{"formula": "H2MnP2O7", "sg": "C2/c", "xc": "TPSS", "largest atomic spin magnetic moment [μ_B]": 4.582}
{"formula": "TiCl3", "sg": "C2/c", "case": "free-standing 2D crystal, 2-layer", "xc": "HSE12s", "largest atomic spin magnetic moment [μ_B]": 0.885}
{"formula": "Co2B2O5", "sg": "P-1", "xc": "DFT-PBEsol", "largest atomic spin magnetic moment [μ_B]": 2.539}
{"formula": "Fe5O8", "sg": "C2/m", "case": "(110) surface, 9.5 Å film", "xc": "HISS", "largest atomic spin magnetic moment [μ_B]": 4.213}
{"formula": "Ba2FeTaO6", "sg": "Fm-3m", "xc": "rMS-RPBEl", "remark": "not the ground state; doubtful: the cells may be in different spin or electronic states, so their differences needn't come from the stated change", "largest atomic spin magnetic moment [μ_B]": 0.860}
{"formula": "Sn3Mn2O8(110) surface", "sg": "C2/m", "case": "slab thickness = 10.5 Å", "xc": "hybrid DFT (HSE06)", "largest atomic spin magnetic moment [μ_B]": 4.361}
{"formula": "FeAgS2", "sg": "I-42d", "xc": "TM", "largest atomic spin magnetic moment [μ_B]": 3.247}
{"formula": "Mo2BaF8", "sg": "Immm", "xc": "r²SCAN+D3(BJ)", "remark": "not the ground state", "largest atomic spin magnetic moment [μ_B]": 1.923}
{"formula": "MnCuBr6", "sg": "C2/m", "case": "Bi at the Cu position, 1 of 4 replaced", "xc": "rVV10", "largest atomic spin magnetic moment [μ_B]": 2.934}
{"formula": "InAgSeO5", "sg": "C2/c", "case": "neutral Se vacancy, 32 atoms/cell", "xc": "DFT (r2SCAN)", "largest atomic spin magnetic moment [μ_B]": 0.270}
{"formula": "CoFeAu2F12", "sg": "P-1", "xc": "LDA+U", "largest atomic spin magnetic moment [μ_B]": 4.147}
{"formula": "MnInF3(100) surface", "sg": "C2/m", "case": "slab thickness = 21.6 Å", "xc": "DFT (r2SCAN)", "remark": "not the ground state", "largest atomic spin magnetic moment [μ_B]": 4.358}
{"formula": "CoTeO3(001) surface", "sg": "Pnma", "case": "slab thickness = 5.3 Å", "xc": "r²SCAN+rVV10", "remark": "not the ground state", "largest atomic spin magnetic moment [μ_B]": 2.554}
{"formula": "CsHgBiF6", "sg": "P312", "case": "neutral F vacancy, 27-atom cell", "xc": "HLE16", "remark": "doubtful: differences from other cells or methods may come from unequal k-meshes, smearings or other settings", "largest atomic spin magnetic moment [μ_B]": 0.473}
{"formula": "Al2CuPtTi2", "sg": "P-6m2", "case": "Mn at the Ti position, 1 of 16 replaced", "xc": "DFT (r2SCAN)", "largest atomic spin magnetic moment [μ_B]": 3.888}
{"formula": "CrRb3H6(110) surface", "sg": "Fm-3m", "case": "slab thickness = 12.3 Å", "xc": "HISS", "largest atomic spin magnetic moment [μ_B]": 2.455}
{"formula": "MoFr2OCl5", "sg": "I4mm", "xc": "DFT-PBEsol", "largest atomic spin magnetic moment [μ_B]": 0.442}
{"formula": "wolframite-type MoNiO4(001) surface", "case": "slab thickness = 7.3 Å", "xc": "DFT-PBEsol", "remark": "not the ground state", "largest atomic spin magnetic moment [μ_B]": 1.470}
{"formula": "VTiO3", "sg": "R3c", "xc": "DFT-PBEsol", "largest atomic spin magnetic moment [μ_B]": 1.648}
{"formula": "SnFeRuZr(110) surface", "sg": "F-43m", "case": "slab thickness = 8.9 Å", "xc": "hybrid DFT (HSE06)", "largest atomic spin magnetic moment [μ_B]": 2.796}
{"formula": "Bi2Sr3", "sg": "R-3", "case": "Te at the Bi position, 16.7% Te-doped", "xc": "DFT (r2SCAN)", "largest atomic spin magnetic moment [μ_B]": 0.045}
{"formula": "NiB2O4", "sg": "C2/c", "xc": "optB88-vdW", "remark": "not the ground state", "largest atomic spin magnetic moment [μ_B]": 1.610}
{"formula": "Fe2P2O7", "sg": "C2/m", "xc": "DFT-PBEsol", "largest atomic spin magnetic moment [μ_B]": 3.370}
{"formula": "NbTaFeO6", "sg": "Cm", "xc": "DFT-PBEsol", "largest atomic spin magnetic moment [μ_B]": 3.545, "FeNb2O6–FeTa2O6 mixing energy (C2/m endmembers as reference) [meV per atom]": -0.702}